First-principles data

Compound & Space group & System & Method & Remark & Principal ¹¹B hyperfine value (smallest in size) [MHz] & Principal ¹¹B hyperfine value (middle in size) [MHz] & Principal ¹¹B hyperfine value (largest in size) [MHz] & Core-polarization part of the isotropic ¹¹B hyperfine coupling [MHz] \\
\hline
Si₂N₂O (disilicon dinitride oxide) & Cmc2₁, #36 & defect pair of a N antisite on the O site and B at the Si position (N_{O}–B_{Si}), charge +1, spin 1/2, about C1 symmetry, nucleus: B with 3 N at 1.47 to 1.48 Å, part of the defect, 3.42 Å from the atom with the most spin & HSE & in a test radical the isotropic part was over 25% off the all-electron value & -0.52 & -0.58 & 1.04 & 0.00 \\
hexagonal boron nitride & - & defect pair of Mg at the B position and Mg at the B position (Mg_{B}–Mg_{B}), at the measured lattice, charge -1, spin 1/2, about C1 symmetry, nucleus: B with 3 N at 1.38 to 1.46 Å, 1.38 Å from the atom with the most spin & HSE & this charge is never the stable one; in a test radical the isotropic part was over 25% off the all-electron value & -17.9 & -30.1 & -35.6 & 3.29 \\
GaN (gallium mononitride) & - & defect pair of Fe at the Ga position and B at the Ga position (Fe_{Ga}–B_{Ga}), charge 0, spin 5/2, about C1 symmetry, nucleus: B with 4 N at 1.65 to 1.68 Å, part of the defect, 3.12 Å from the atom with the most spin & HSE & in a test radical the isotropic part was over 25% off the all-electron value & 0.04 & 0.30 & 2.67 & -0.07 \\